Computed values

monoclinic NaPu₂Cl₈ [C2/m, monoclinic] was studied in HSE06, where its calculated E_g (direct) equals 0.35 eV. Within HSE06, monoclinic MnFeP₄O₁₂ [C2/c, monoclinic] is found to have a calculated E_g (direct) of 4.44 eV. tetragonal Y₃Si₆N₁₁ [P4bm, tetragonal] was studied in GW (G0W0 from r²SCAN), where its calculated E_g (direct) equals 4.86 eV, its Z(VBM) equals 0.79, its renormalisation factor Z at the conduction-band minimum equals 0.82, its calculated band gap including spin-orbit coupling equals 4.80 eV and its calculated lowest direct energy gap with spin–orbit effects equals 4.86 eV. tetragonal Cs₂Sr₂AsP [P4mm, tetragonal] was studied in r²SCAN+rVV10, where its calculated E_g (direct) equals 1.70 eV. monoclinic Li₂Y₂PaSe₆ [C2/m, monoclinic] was studied in HSE06, where its calculated E_g (direct) equals 1.80 eV. triclinic C₁₆H₁₄Cl₂N₂ [P1̄, triclinic] was studied in HSE06, where its calculated E_g (direct) equals 4.14 eV and its calculated band gap including spin-orbit coupling equals 4.10 eV. Within HSE06, triclinic Na₂YbP₂O₇ [P1̄, triclinic] is found to have a calculated E_g (direct) of 2.00 eV, a calculated band gap including spin-orbit coupling of 1.38 eV and a calculated lowest direct energy gap with spin–orbit effects of 1.38 eV. monoclinic K₂PuI₄Br₂ [C2/m, monoclinic] was studied in r²SCAN+U, where its calculated E_g (direct) equals 0.82 eV and its calculated band gap including spin-orbit coupling equals 0.89 eV. Within r²SCAN+rVV10, NaPb2NpTe4 [P2/m] is found to have a calculated E_g (direct) of 1.43 eV and a calculated band gap including spin-orbit coupling of 0.71 eV. Within HSE06, monoclinic Pb₂ScInBr₈ [P2/m, monoclinic] is found to have a calculated E_g (direct) of 2.31 eV, a calculated band gap including spin-orbit coupling of 1.87 eV and a calculated lowest direct energy gap with spin–orbit effects of 2.08 eV. Within HSE06, triclinic C₈H₁₆Cl₂CuHg₂N₈ [P1̄, triclinic] is found to have a calculated E_g (direct) of 4.41 eV and a calculated band gap including spin-orbit coupling of 3.90 eV. rhombohedral BiAuSeS [R3m, rhombohedral] was studied in HSE06, where its calculated E_g (direct) equals 2.14 eV, its calculated band gap including spin-orbit coupling equals 0.71 eV and its calculated lowest direct energy gap with spin–orbit effects equals 1.38 eV.